Computed values

With r²SCAN, we obtain for Br1 O4 Sc3 [#63] (remark: without LO-TO splitting) a highest phonon wavenumber at q = 0 (without LO–TO splitting) of 652 cm-1.
With r²SCAN, we obtain for Mg1 O5 Zn4 [#36] (remark: without LO-TO splitting) a highest phonon wavenumber at q = 0 (without LO–TO splitting) of 591 cm-1.